compound  system  method  remark  isotropic hyperfine coupling constant of ¹⁷⁷Hf [MHz]  ¹⁷⁷Hf anisotropic hyperfine parameter b (A∥ = a + 2b) [MHz]
monoclinic HfO2  pair made of nitrogen at an interstitial site and nitrogen at an interstitial site, charge +1, spin 1/2, about C1 symmetry, nucleus: Hf with 7 O at 2.05 to 2.36 Å and 1 N at 2.31 Å, 3.35 Å from the atom with the most spin  DD-PBE0 on HSE06 geometries  this charge is never the stable one; the isotropic part lacks core polarization  12.0  1.23